First-principles data

amorphous SiO2 with 4.1 F per nm², reaction MoOCl4 → MoOCl4* (with its Mo=O added across a bond of the surface's Si, which opens), 1.45 nm² cell, gas at 10 Pa / transition-state theory on optB88-vdW//r2SCAN+rVV10 (remark: r2SCAN+rVV10 missed its lab check on sticking probabilities; a higher saddle may lie on the way; one patch of a glass that a learned potential made; the slab has a lower form; with estimated vibrations) / base-10 logarithm of the unimolecular rate constant from the adsorbed state in s⁻¹ at 250 °C -1.0
bare TiN(100) slab, RuO4 adsorbed on a full inhibitor layer of octylphosphonic acid (bound by OctPO3H2 → PC8H18O3* + ½ H2; 5.0 per nm²), 1.78 nm² periodic slab model / r2SCAN+rVV10 (remark: not checked against measurements; its electronic state is in doubt) / E_ads of the molecule (negative = bound) -5.19 eV
wurtzite CoO(0001) with 5.7 bridging OH per nm² (a model of cobalt's native oxide), H2O adsorbed on a full inhibitor layer of (dimethylamino)trimethylsilane (bound by SiMe3(NMe2) + H* → SiC3H9* + C2H7N; 2.8 per nm²), 1.40 nm² cell / optB88-vdW//r2SCAN+rVV10 (remark: r2SCAN+rVV10 missed its lab check on layers' densities and losses; includes a rearrangement of the surface; this method nearly closes the oxide's gap) / E_ads of the molecule (negative = bound) -0.49 eV
adsorbate-free (010) face of NiSi (Miller indices referred to the Pnma cell with b shortest), reaction [C4H9S]* + MoCl5 → Cl* + [C4H9S]MoCl4 at a full inhibitor layer of butanethiol (bound by BuSH → C4H9S* + H*; 4.4 per nm²), 1.13 nm² surface unit cell, gas-phase pressure of 10 Pa / transition-state theory on r2SCAN+rVV10 (remark: not checked against measurements; each molecule is taken to wait as the bound ion; from a constrained structure, not a true saddle; the products lie above the transition state; the slab has a lower form; with estimated vibrations) / log10 of the reactive sticking probability at 400 °C -2.9
amorphous HfO2 with 6.7 F per nm², reaction [C4H9S]* + MoCl5 → Cl* + [C4H9S]MoCl4 at a full inhibitor layer of butanethiol (bound by BuSH + F* → C4H9S* + HF; 4.2 per nm²), less one molecule per cell,, 1.19 nm² cell, gas at 10 Pa / transition-state theory on HSE06-D3(BJ)//r2SCAN+rVV10 (remark: not checked against measurements; from a constrained structure, not a true saddle; one patch of a glass that a learned potential made; the slab has a lower form; the top may be a constrained point on the way into the layer; with estimated vibrations) / base-10 logarithm of the per-site net rate in s⁻¹ at 250 °C, assuming no competing reactions 3.2 / base-10 logarithm of the per-site net rate in s⁻¹ at 400 °C, assuming no competing reactions 2.1 / base-10 logarithm of the per-site net rate in s⁻¹ at 550 °C, assuming no competing reactions 1.5
bare cubic TaN(100), distorted, reaction [C2H5O]* + HfCl4 → Cl* + [C2H5O]HfCl3 at a full inhibitor layer of ethanol (bound by EtOH → C2H5O* + ½ H2; 7.8 per nm²), less one molecule per cell,, 1.54 nm² cell, gas at 10 Pa / transition-state theory on rev-vdW-DF2//r2SCAN+rVV10 (remark: not checked against measurements; a higher saddle may lie on the way; an unconfirmed saddle; in the adsorbed product the ligand only bridges to the surface; its electronic state is in doubt; the ideal slab's distortion is peculiar to this cell; with estimated vibrations) / base-10 logarithm of the per-site net rate in s⁻¹ at 150 °C, assuming no competing reactions -29.3 / base-10 logarithm of the per-site net rate in s⁻¹ at 250 °C, assuming no competing reactions -23.9 / base-10 logarithm of the per-site net rate in s⁻¹ at 350 °C, assuming no competing reactions -20.2
hydroxylated h-La2O3(0001) with 10.0 OH nm⁻², reaction Ru(tmm)(CO)3 → Ru(tmm)(CO)2* + CO (Ru(tmm)(CO)3 = tricarbonyl(trimethylenemethane)ruthenium) at a full inhibitor layer of aniline (bound by aniline + OH* → C6H6N* + H2O; 3.3 per nm²), 1.20 nm² periodic slab model / ωB97M-V//r2SCAN+rVV10 (remark: not checked against measurements; from a constrained structure, not a true saddle; the slab has a lower form; the surface has many forms, and lower ones may exist) / transition-state energy referenced to the reactants at infinite separation 3.03 eV / reaction barrier from the adsorbed state 3.80 eV / shift of the transition-state energy by the inhibitor, inhibited less uninhibited surface, each at its best site 2.23 eV
amorphous Al2O3 bearing 7.2 fluorine atoms per square nanometer, HfCl4 adsorbed on a full inhibitor layer of (dimethylamino)trimethylsilane (bound by SiMe3(NMe2) → SiMe3(NMe2)*; 0.9 per nm²), 1.11 nm² periodic slab model / transition-state theory on HSE06-D3(BJ)//r2SCAN+rVV10 (remark: not checked against measurements; one patch of a glass that a learned potential made; the slab has a lower form; with estimated vibrations) / molecular desorption activation energy from the local Arrhenius slope at 250 °C 1.43 eV / log10 of the first-order rate constant for molecular desorption in s⁻¹ at 150 °C 0.5 / log10 of the first-order rate constant for molecular desorption in s⁻¹ at 250 °C 3.8 / log10 of the first-order rate constant for molecular desorption in s⁻¹ at 350 °C 6.0
clean Ru(0001) surface, reaction [C4H9S]* + Hf(MeCp)2Me2 → Me* + [C4H9S]Hf(MeCp)2Me (Hf(MeCp)2Me2 = dimethylbis(methylcyclopentadienyl)hafnium) at a full inhibitor layer of butanethiol (bound by BuSH → C4H9S* + ½ H2; 5.7 per nm²), 1.57 nm² surface unit cell, gas-phase pressure of 10 Pa / transition-state theory on optB88-vdW//r2SCAN+rVV10 (remark: not checked against measurements; a structure isn't fully relaxed; an inhibitor lifts off the surface, over an unknown barrier; from a constrained structure, not a true saddle; the final products' energy is unknown; with estimated vibrations) / base-10 logarithm of the per-site net rate in s⁻¹ at 150 °C, assuming no competing reactions -35.6 / base-10 logarithm of the per-site net rate in s⁻¹ at 250 °C, assuming no competing reactions -29.5 / base-10 logarithm of the per-site net rate in s⁻¹ at 350 °C, assuming no competing reactions -25.2
a-WO3 with 4.1 OH/nm² (W native oxide model), reaction O-H* + Mo(MeCp)(CO)2(NO) → O-Mo(CO)2(NO)* + MeCpH (Mo(MeCp)(CO)2(NO) = dicarbonyl(methylcyclopentadienyl)(nitrosyl)molybdenum), 1.46 nm² periodic slab model / r2SCAN+rVV10 (remark: one patch of a glass that a learned potential made) / length of the new Mo-O bond in the product 2.12 Å
hydroxylated monoclinic ZrO2(-111), with 4.5 bridging OH per nm², reaction O-[C3H9Si]* + MoO2Cl2 → O-MoO2Cl* + [C3H9Si]Cl at a full inhibitor layer of (dimethylamino)trimethylsilane (bound by SiMe3(NMe2) + H* → SiC3H9* + C2H7N; 3.0 per nm²), 1.33 nm² cell, gas at 10 Pa / transition-state theory on HSE06-D3(BJ)//r2SCAN+rVV10 (remark: not checked against measurements; from a constrained structure, not a true saddle; the top may be a constrained point on the way into the layer; with estimated vibrations) / base-10 logarithm of the unimolecular rate constant from the adsorbed state in s⁻¹ at 400 °C 4.3 / log10 of the reactive sticking probability at 400 °C -10.1
clean Cu(111) surface, dicarbonyl(cyclopentadienyl)(ethyl)ruthenium adsorbed on a full inhibitor layer of aniline (bound by aniline → C6H6N* + ½ H2; 5.4 per nm²), less one molecule per cell,, 1.48 nm² periodic slab model / transition-state theory on r2SCAN+rVV10 (remark: not checked against measurements; with estimated vibrations) / log10 of the first-order rate constant for molecular desorption in s⁻¹ at 150 °C 12.5
clean W(110) surface, reaction [C6H5N]H* + Ta(NtBu)(NMe2)3 → [C6H5N]Ta(NtBu)(NMe2)2* + HNMe2 (Ta(NtBu)(NMe2)3 = (tert-butylimido)tris(dimethylamido)tantalum) at a full inhibitor layer of aniline (bound by aniline → C6H6N* + ½ H2; 2.7 per nm²), less one molecule per cell,, 1.48 nm² periodic slab model / r2SCAN+rVV10 (remark: not checked against measurements; from a constrained structure, not a true saddle; its electronic state is in doubt) / reaction barrier from the adsorbed state 0.78 eV
(2×1)-reconstructed Si0.5Ge0.5(100) with each dimer atom capped by one H, SiCl4 adsorbed, 1.22 nm² surface unit cell, gas-phase pressure of 10 Pa / transition-state theory on HSE06-D3(BJ)//r2SCAN+rVV10 (remark: not checked against measurements; one random arrangement of the alloy) / log10 of the equilibrium fractional coverage by the intact molecule at 250 °C, ignoring reactions -7.8
amorphous Si3N4 surface with 4.3 NH2 nm⁻² and 4.3 NH nm⁻², reaction N-H* + Ru(EtCp)2 → N-Ru(EtCp)* + EtCpH (Ru(EtCp)2 = bis(ethylcyclopentadienyl)ruthenium) at a full inhibitor layer of 1,2-ethanedithiol (bound by ethanedithiol + NH2* → C2H5S2* + NH3; 3.4 per nm²), less one molecule per cell,, 1.16 nm² surface unit cell, gas-phase pressure of 10 Pa / transition-state theory on HSE06-D3(BJ)//r2SCAN+rVV10 (remark: not checked against measurements; a lower path may exist; an unconfirmed saddle; its edge-sharing tetrahedra may be unusually reactive; one patch of a glass that a learned potential made; the reference layer relaxed to a lower form; the separated products may be too high; the slab has a lower form; with estimated vibrations) / base-10 logarithm of the per-site net rate in s⁻¹ at 150 °C, assuming no competing reactions -26.2 / base-10 logarithm of the per-site net rate in s⁻¹ at 250 °C, assuming no competing reactions -21.5 / base-10 logarithm of the per-site net rate in s⁻¹ at 350 °C, assuming no competing reactions -18.3
bare Mo(110), MoF6 adsorbed on a full inhibitor layer of ethanol (bound by EtOH → C2H5O* + ½ H2; 5.9 per nm²), 1.54 nm² cell / optB88-vdW//r2SCAN+rVV10 (remark: not checked against measurements; the adsorbed precursor is ionized, so this holds only at about one per cell) / E_ads of the molecule (negative = bound) -2.25 eV
model native oxide of Mo: a-MoO3, 4.1 OH nm⁻², reaction Ru(EtCp)2 → C14H17Ru* + H* (by C-H scission, and then H2O leaves to the gas; Ru(EtCp)2 = bis(ethylcyclopentadienyl)ruthenium) at a full inhibitor layer of 3-hexyne (bound by hexyne + H* → C6H11*; 2.7 per nm²), less one molecule per cell,, 1.46 nm² surface unit cell, gas-phase pressure of 10 Pa / transition-state theory on r2SCAN+rVV10 (remark: not checked against measurements; from a constrained structure, not a true saddle; one patch of a glass that a learned potential made; with estimated vibrations) / activation energy of the reaction from the adsorbed state, from the local Arrhenius slope at 250 °C 1.23 eV / log10 A (s⁻¹), reaction from the adsorbed state, 250 °C 13.6 / base-10 logarithm of the unimolecular rate constant from the adsorbed state in s⁻¹ at 250 °C 1.8 / log10 kr (reverse reaction, kr in s⁻¹) at 250 °C 4.7 / log10 of the reactive sticking probability at 250 °C -10.0
Si(100)-(2×1), with one H on each dimer atom, reaction Si-H* + MoO2(acac)2 → Si-MoO2(acac)* + Hacac (MoO2(acac)2 = bis(acetylacetonato)dioxomolybdenum), 2.36 nm² cell, gas at 10 Pa / transition-state theory on HSE06-D3(BJ)//r2SCAN+rVV10 (remark: r2SCAN+rVV10 missed its lab check on sticking probabilities; with estimated vibrations) / base-10 logarithm of the unimolecular rate constant from the adsorbed state in s⁻¹ at 250 °C -8.8
hydroxyl-covered wurtzite ZnO(0001) (bridging OH coverage 5.6 nm⁻²), reaction O-[C3H9Si]* + Ru(EtCp)2 → O-Ru(EtCp)* + [C3H9Si]EtCp (Ru(EtCp)2 = bis(ethylcyclopentadienyl)ruthenium) at a full inhibitor layer of (dimethylamino)trimethylsilane (bound by SiMe3(NMe2) + H* → SiC3H9* + C2H7N; 2.8 per nm²), less one molecule per cell,, 1.44 nm² surface unit cell, gas-phase pressure of 10 Pa / transition-state theory on optB88-vdW//r2SCAN+rVV10 (remark: not checked against measurements; from a constrained structure, not a true saddle; the polar slab has an unscreened field; with estimated vibrations) / base-10 logarithm of the unimolecular rate constant from the adsorbed state in s⁻¹ at 250 °C -33.5
Ge(100)-(2×1), with one H on each dimer atom, AsH3 adsorbed, 1.28 nm² cell, gas at 10 Pa / transition-state theory on HSE06-D3(BJ)//r2SCAN+rVV10 (remark: not checked against measurements) / log10 of the equilibrium fractional coverage by the intact molecule at 250 °C, ignoring reactions -7.6
bare β-Mo2N(001), reaction SiMe3(NMe2) → C5H14NSi* + H* (by C-H scission, on the surface's metal atoms; SiMe3(NMe2) = (dimethylamino)trimethylsilane), 1.44 nm² surface unit cell, gas-phase pressure of 10 Pa / transition-state theory on r2SCAN+rVV10 (remark: this method missed its lab check on sticking probabilities; r2SCAN+rVV10's magnetism here may be an artefact; the slab has a lower form) / activation energy of the reaction from the adsorbed state, from the local Arrhenius slope at 250 °C 0.46 eV / log10 A (s⁻¹), reaction from the adsorbed state, 250 °C 12.3 / base-10 logarithm of the unimolecular rate constant from the adsorbed state in s⁻¹ at 250 °C 7.9 / log10 kr (reverse reaction, kr in s⁻¹) at 250 °C 2.7 / log10 of the reactive sticking probability at 250 °C 0.0
hydroxylated rutile SnO2(110) with terminal and bridging OH at 4.7 and 4.7 per nm² respectively, reaction Ru(tmm)(CO)3 → Ru(tmm)(CO)2* + CO (Ru(tmm)(CO)3 = tricarbonyl(trimethylenemethane)ruthenium) at a full inhibitor layer of (dimethylamino)trimethylsilane (bound by SiMe3(NMe2) + H* → SiC3H9* + C2H7N; 2.3 per nm²), less one molecule per cell,, 1.29 nm² surface unit cell, gas-phase pressure of 10 Pa / transition-state theory on rev-vdW-DF2//r2SCAN+rVV10 (remark: not checked against measurements; an unconfirmed saddle; sensitive to the slab's thickness; with estimated vibrations) / base-10 logarithm of the per-site net rate in s⁻¹ at 150 °C, assuming no competing reactions -14.4 / base-10 logarithm of the per-site net rate in s⁻¹ at 250 °C, assuming no competing reactions -11.6 / base-10 logarithm of the per-site net rate in s⁻¹ at 350 °C, assuming no competing reactions -9.7